Within r²SCAN, V_O with 2 added H near the a-SiO₂/a-InGaZnO₄ interface (1.6 Å from interface 1 on the amorphous SiO₂ side) (remark: one site in one model; shallow levels aren't counted; the passivant doesn't stay bonded at the defect; includes a wider rearrangement of the stack; its depth differs with its charge) is found to have a most stable defect charge state with the Fermi energy at the amorphous InGaZnO₄ valence-band edge of 4 e and a most stable charge state when EF lies at the CBM of a-InGaZnO₄ of 2 e.
Within HSE, an O vacancy next to 2 substitutional N on 2 neighboring O sites, near the interface of amorphous Al₂O₃ on amorphous InGaZnO₄ (1.5 Å from interface 1 on the amorphous InGaZnO₄ side) (remark: one site in one model; shallow levels aren't counted; the defect moves or rebonds away from this site) is found to have a most stable defect charge state with the Fermi energy at the amorphous InGaZnO₄ valence-band edge of 4 e and a most stable charge state when EF lies at the CBM of a-InGaZnO₄ of 0.00 e.